Calculated properties

Q: What does RPBE//r²SCAN+rVV10 give for the reaction O-H* + Si3H8 → O-SiH2(SiH3)* + SiH4 (first ligand exchange) on OH-terminated amorphous SiO₂ (4.1 OH nm⁻²) (simulation cell of area 1.45 nm²) (remark: not checked against measurements; one patch of a glass that a learned potential made)?
A: The adsorption energy E_ads of the reactant (negative = exothermic) is 0.44 eV, the net energy change from isolated reactants to isolated products is -0.51 eV, the energy change on going from infinitely separated reactants to surface-bound products, before any desorb is -0.35 eV and the desorption energy of the gaseous byproduct is -0.16 eV.